Within r2SCAN meta-GGA, amorphous Ga₀.₉₅Zn₀.₀₅O₁.₄₇₅ (remark: a learned potential made the glass) is found to have a static relative permittivity of 11.5.

amorphous Ga₂₂Ge₃₁Te₄₇ was studied in r2SCAN meta-GGA (remark: a learned potential made the glass), where its static relative permittivity equals 21.2.

amorphous Sn₀.₃₈Zn₀.₃₅In₀.₂₇O₁.₅₁₅ was studied in r2SCAN meta-GGA (remark: a learned potential made the glass), where its static relative permittivity equals 15.3.

amorphous Si22Ge15Se39Te24 was studied in r2SCAN meta-GGA (remark: a learned potential made the glass), where its static relative permittivity equals 9.57.